compound  space group  system  theory  remark  result
elemental rhodium  Fm-3m  tensile axis ∥ [210], all other σij = 0  DFT (r2SCAN)  -  transverse strain (perpendicular to the load and to [001], at 1% tensile strain) -0.2 %; transverse strain (perpendicular to the load and to [001], at 2.5% tensile strain) -0.4 %; transverse strain (perpendicular to the load and to [001], at 5% tensile strain) -0.8 %; transverse strain (perpendicular to the load and to [001], at 7.5% tensile strain) -1.0 %; transverse strain (perpendicular to the load and to [001], at 8.8% tensile strain) -1.1 %; transverse strain (perpendicular to the load and to [001], at 10% tensile strain) -1.2 %
a-Al2O3 slab with 7.2 surface OH per nm²  -  reaction CH3O3S* + H2 → MeSO3H + H* at a full inhibitor layer of methanesulfonic acid (bound by MeSO3H + OH* → CH3SO3* + H2O; 3.6 per nm²), lateral cell area: 1.11 nm²  ωB97M-V//r2SCAN+rVV10  r2SCAN+rVV10 missed its lab check on layers' densities and losses; one patch of a glass that a learned potential made; the reference surface relaxed to a lower form; the slab has a lower form  reaction energy (from the separated reactants to the adsorbed products) 1.49 eV; reaction energy (from the separated reactants to the separated products) 2.76 eV; desorption energy of the gaseous product 1.27 eV
electron-capture-induced dissociation of vapor-phase Ag(PF3) into PF3 and Ag⁻  -  -  PBE0-D3(BJ)//ωB97X-D3(BJ)  not checked against measurements  thermochemical threshold energy at 0 K -0.99 eV
lutetium-doped HfO2, antipolar orthorhombic phase (Pbca), 12.5% of cation sites doped, 3.12% of oxygen sites vacant as compensation  -  no applied stress, one SQS realization with cell contents Hf28Lu4O62  HSE06 on r2SCAN+rVV10 geometries  not checked against measurements  computed band gap (counting any defect levels) 5.45 eV